According to PBEsol on HSE06 geometries, Ir on Zr's site in monoclinic ZrO2 [P21/c] (charge +3, spin 2, about C1 symmetry, nucleus: Zr with 7 O at 2.04 to 2.26 Å, 3.23 Å from the atom with the most spin) (remark: not checked against measurements; not a gapped ground state in this method) has a quadrupolar coupling constant of ⁹¹Zr of 23.5 MHz.